{"compound": "gaseous SiMe3Br", "system": "name: bromotrimethylsilane", "method": "CCSD(T)//ωB97X-D3(BJ)", "remark": "not checked against measurements; the ion is at best metastable", "adiabatic electron affinity (the anion is in loosely held pieces) [eV]": -0.59, "anion vertical detachment energy (the anion is in loosely held pieces) [eV]": 3.49}
{"compound": "gaseous TeF4", "system": "name: tellurium tetrafluoride", "method": "PBE0-D3(BJ)//ωB97X-D3(BJ)", "remark": "this method's mean absolute error is over its lab check's limit", "adiabatic electron affinity [eV]": 2.14}
{"compound": "gaseous SiCpH3", "system": "name: (cyclopentadienyl)silane", "method": "CCSD(T)//ωB97X-D3(BJ)", "remark": "not checked against measurements; the ion is at best metastable", "adiabatic electron affinity [eV]": -0.63, "anion vertical detachment energy [eV]": 1.40}
{"compound": "gaseous SbClBr", "system": "name: bromochloroantimony", "method": "B2GP-PLYP-D3(BJ)//ωB97X-D3(BJ)", "remark": "not checked against measurements; a ground state's spin is unsure", "adiabatic electron affinity [eV]": 1.89, "anion vertical detachment energy [eV]": 3.44}